Simulation summary

O-precovered Rh(111) (6.0 O per nm²) with adsorbed CF$_3$CO, 1.01 nm² of surface per periodic cell by rev-vdW-DF2 → shortest bond from adsorbate O to surface Rh 2.08 Å, shortest bond from adsorbate C to surface Rh 2.12 Å, O-C bond length within the adsorbate 1.28 Å, C-C bond length within the adsorbate 1.56 Å, longest C-F bond length within the adsorbate 1.35 Å